When PFO on Ir(111) is calculated with rev-vdW-DF2, the d<sub>min</sub>(O–Ir), adsorbate O to surface Ir is 2.17 Å, the d<sub>min</sub>(P–Ir), adsorbate P to surface Ir is 2.27 Å, the O–P bond length in the adsorbate is 1.56 Å and the P–F bond length in the adsorbate is 1.58 Å.